| formula | system | theory | relative energy E_rel of the second-lowest vs. the lowest electronic configuration found at 0.2 Å [eV] | relative energy E_rel of the second-lowest vs. the lowest electronic configuration found at 0.25 Å [eV] | relative energy E_rel of the second-lowest vs. the lowest electronic configuration found at 0.3 Å [eV] | relative energy E_rel of the second-lowest vs. the lowest electronic configuration found at 0.35 Å [eV] | relative energy E_rel of the second-lowest vs. the lowest electronic configuration found at 0.4 Å [eV] | relative energy E_rel of the second-lowest vs. the lowest electronic configuration found at 0.45 Å [eV] |
|---|---|---|---|---|---|---|---|---|
| two-atom system of uncharged F and Mo in free space | lowest electronic state identified | scalar-relativistic r²SCAN | 0.61 | 0.70 | 0.59 | 0.41 | 0.28 | 0.23 |